| formula | system | method | result |
|---|---|---|---|
| gas-phase abstraction Co(EtCp)2 + OH → Co(cyclo[C(CH2CH2)CHCHCHCH])(EtCp) + H2O | - | ωB97X-D3(BJ) | O-H distance (new bond, second product) 0.96 Å; Mayer bond index for the O-H bond formed in the second product 1.00; Hirshfeld partial charge q(O) in the second product -0.33 e |
| the reactant complex of the gas-phase oxidative addition Mo(C6H6)(CO)2 + H2O → MoH(C6H6)(OH)(CO)2 | singlet | ωB97X-D3(BJ) | O-H bond length (bond that breaks during the reaction) 0.97 Å; Mayer bond order of the O–H bond broken in the reaction 0.96; d(Mo–O) for the bond formed by the reaction 2.33 Å; Mo-O Mayer bond order (bond formed by the reaction) 0.31; d(Mo–H) for the bond formed by the reaction 2.76 Å; Mo-H Mayer bond order (bond formed by the reaction) 0.00 |
| gas-phase oxidative addition Rh(EtCp) + H2O → RhH(EtCp)(OH) | - | ωB97X-D3(BJ) | d(O–H) of the broken bond in the product 2.43 Å; residual O···H Mayer bond order in the product after cleavage of that bond 0.03; length of the newly formed Rh–O bond in the product 1.91 Å; Mayer bond order (MBO) of the newly formed Rh–O bond in the product 0.89; length of the newly formed Rh–H bond in the product 1.57 Å; Mayer bond order (MBO) of the newly formed Rh–H bond in the product 0.92 |